First-principles data

HfO4Ta (space group P4/nmm) by hybrid DFT (HSE06) -> calculated band-gap energy 0.00 eV
stannite-type CdCu2Se4Sn by PBEsol0 -> calculated band-gap energy 1.13 eV [measured: band gap = 0.89 eV (tetragonal)]